DFT results

compound & symmetry & method & remark & E$_{mix}$ (ref. Cs$_2$PbSnBr$_6$ and Cs$_2$PbSnI$_6$, both P4/mmm) [meV/atom] \\
\hline
Cs$_2$PbSnIBr$_5$ & Pmmm & SevenNet-l3i5 (machine-learned potential) & doubtful: the cell and its end members may not have kept one structure & 10.24 \\
Cs$_2$PbSnI$_4$Br$_2$ & Pmmm & HSE03 & doubtful: it includes the strain energy of another functional's geometry & 16.72 \\